Simulation summary

W₂NbTa [Fm-3m, no. 225] by PET-MAD-S 1.6 (machine-learned potential) → longitudinal sound speed in the polycrystalline material 3.973 km s⁻¹, shear sound speed (polycrystalline) 1.927 km s⁻¹, Debye temperature (elastic) 251.2 K
InY₃N [Pm-3m, no. 221] by PBEsol → longitudinal sound speed in the polycrystalline material 5.551 km s⁻¹, shear sound speed (polycrystalline) 3.392 km s⁻¹, Debye temperature (elastic) 400.6 K
zinc-blende GaSb [F-43m] by r²SCAN → longitudinal sound speed in the polycrystalline material 4.145 km s⁻¹, shear sound speed (polycrystalline) 2.404 km s⁻¹, Debye temperature (elastic) 259.0 K [observed: longitudinal speed of sound 4.3 km/s, transverse speed of sound 2.52 km/s, Debye temperature 274 K (zincblende, 200 K, calorimetric)]
Sc4NO3 [Pm-3m] by SevenNet-l3i5 (machine-learned potential) → longitudinal sound speed in the polycrystalline material 8.167 km s⁻¹, shear sound speed (polycrystalline) 4.342 km s⁻¹, Debye temperature (elastic) 644.7 K